Computed values

crystal & space group & system & functional & remark & result \\
\hline
trigonal Te & P3121 & H on a lattice site, with the pure elements as reservoirs & r2SCAN+rVV10 with HSE06 band edges & an unsure finite-size correction; not checked against measurements & formation energy with the Fermi level at midgap 1.04 eV; ground-state defect charge for EF − EV = Eg/2 -1 e \\
YAG (Y3Al5O12) & Ia-3d & Ni on Al's site, on the 16a site with 6 O neighbours at a mean 1.92 Å, with the pure elements as reservoirs & HSE06 & a hybrid suits this metal reservoir poorly; not checked against measurements & formation energy with the Fermi level at midgap 4.82 eV; ground-state defect charge for EF − EV = Eg/2 -1 e; formation energy E_f of the defect with charge +1 for a Fermi level at the top of the valence band 4.39 eV; formation energy E_f of the defect with charge 0 for a Fermi level at the top of the valence band 5.87 eV; formation energy E_f of the defect with charge -1 for a Fermi level at the top of the valence band 7.96 eV \\
alpha-As2Te3 & C2/m & Cr on As's site, on the 4i site with 6 Te neighbours at a mean 2.87 Å, with the pure elements as reservoirs & rev-vdW-DF2 with HSE06 band edges & not checked against measurements & formation energy with the Fermi level at midgap -0.54 eV; ground-state defect charge for EF − EV = Eg/2 0.00 e \\
cubic diamond (C) & - & W on a lattice site, with the pure elements as reservoirs & r2SCAN with HSE06 band edges & not converged with the cell's size; not checked against measurements & formation energy with the Fermi level at midgap 13.54 eV; ground-state defect charge for EF − EV = Eg/2 0.00 e \\
alpha-TeO2 & P41212 & Sb substituting for Te, with the pure elements as reservoirs & HSE06 & not checked against measurements & formation energy with the Fermi level at midgap -0.76 eV; ground-state defect charge for EF − EV = Eg/2 -1 e; formation energy E_f of the defect with charge +1 for a Fermi level at the top of the valence band -0.95 eV; formation energy E_f of the defect with charge -1 for a Fermi level at the top of the valence band 1.34 eV \\
Al7BN8 & Cm & Be substituting for B, an ordered alloy, with the pure elements as reservoirs & rev-vdW-DF2 with HSE06 band edges & not checked against measurements & formation energy with the Fermi level at midgap -0.93 eV; ground-state defect charge for EF − EV = Eg/2 -1 e \\
cubic CaF2 & - & O at an interstitial site, with the pure elements as reservoirs & rev-vdW-DF2 with HSE06 band edges & a lower state may be missing; the guest may have taken a host atom's site; not checked against measurements & formation energy with the Fermi level at midgap 2.29 eV; ground-state defect charge for EF − EV = Eg/2 -1 e \\
β-Ga2O3 & C2/m & Y substituting for Ga, on the 4i site with 6 O neighbours at a mean 2.00 Å, with the pure elements as reservoirs & rev-vdW-DF2 with HSE06 band edges & not checked against measurements & formation energy with the Fermi level at midgap -3.35 eV; ground-state defect charge for EF − EV = Eg/2 0.00 e \\